DFT results

the reaction Ni(CH2CCH2)(Cp)* → Ni(Cp)* + CH2CCH2* on Ni-terminated δ-Ni2Si(100) (axes b < a < c) by RPBE//rev-vdW-DF2 => activation energy from the adsorbed reactant 0.32 eV
monoclinic HfO2 (P21/c), Ba on Hf's site next to C on O's site, charge +2, at a 3-fold site of O, C1 symmetry, atom: the defect's C, with 2 O and 2 Hf as neighbours by r²SCAN (remark: the structure may be metastable in r2SCAN) => highest local vibrational mode (LVM) frequency with only this atom allowed to move 1092 cm-1, second-highest vibrational wavenumber from the single-atom partial Hessian (all other atoms frozen) 993 cm-1, lowest vibrational wavenumber from the single-atom partial Hessian (all other atoms frozen) 543 cm-1